Simulation summary

With DFT-PBE, we obtain for AlCu (space group P6_3/mmc, No. 194) (at the lattice parameters of SnCu) (remark: doubtful) an unscreened plasma frequency along c of 8.050 eV.
With DFT-PBEsol, we obtain for InAlO3 (space group R32) a CBM effective mass of 0.25 m₀.